PBEsol+DMFT run on magnesium manganese phosphide MgMnP in P4/nmm, No. 129, Pb dopant on a Mg site (Pb(Mg)), substitution level 1/8 finished: largest screened d-shell local moment in the paramagnetic phase = 3.197 μ_B, maximum instantaneous local moment of a d shell = 3.407 μ_B